According to GGA-PBEsol, a neutral Te vacancy (site 3 of 5) in Pb2Sn8Se5Te5 (P1) (40-atom cell, from the pure elements) has an E_form of 2.1 eV.
According to HSE, a neutral Pd vacancy (site 3 of 5) in CrPd14Te (P4/mmm) (32-atom cell, from the pure elements) (remark: doubtful: it includes the strain energy of another functional's geometry) has an E_form of 1.5 eV.
At the GGA-PBEsol level, the Pt_Sn^{0} defect (6-fold site) in Sn4AgPt2 (R-3m) (28 atoms per supercell, pure elements as reference) shows an E_form of 1.2 eV.
At the AM05 level, a neutral Sc vacancy (site 1 of 3) in Sc2S3 (R-3) (30-atom cell, S-rich) (remark: doubtful: it includes the strain energy of another functional's geometry) shows an E_form of 3.5 eV.
According to GGA-PBEsol, a neutral Tl interstitial in NaTlSbCl6 (P312) (27-atom cell, from the pure elements) has an E_form of -1.7 eV.
At the r²SCAN level, the v_V^{0} defect (next to 8 V) in MoV3 (Fm-3m) (V-rich limit, 32-atom supercell) shows an E_form of 2.9 eV.
According to SevenNet-l3i5 (machine-learned potential), the V_Al^{0} defect (site 2 of 3) in Al5CoFe4 (P4/mmm) (40 atoms per supercell, pure elements as reference) has an E_form of 3.2 eV.
At the BLYP level, the V_Al^{0} defect (site 2 of 2) in Al2InN3 (R3) (24 atoms per supercell, pure elements as reference) (remark: doubtful: it includes the strain energy of another functional's geometry) shows an E_form of 9.1 eV.